Calculated properties

protolytic elimination of HF from MoF6 + CH3OH to form Mo(CH3O)F5 in the gas phase
functional: r2SCAN-D4//ωB97X-D3(BJ)
remark: the same calculation in ωB97M-V missed its lab check on activation energies
enthalpic barrier at 298 K from infinitely separated reactants along the singlet reaction path: 27.2 kJ mol⁻¹

the gas-phase dissociative electron attachment e⁻ + IrMeF3 → IrF3⁻ + CH3
functional: B2GP-PLYP-D3(BJ)//ωB97X-D3(BJ)
remark: not checked against measurements; a ground state's spin is unsure
thermochemical onset at 0 K: -0.82 eV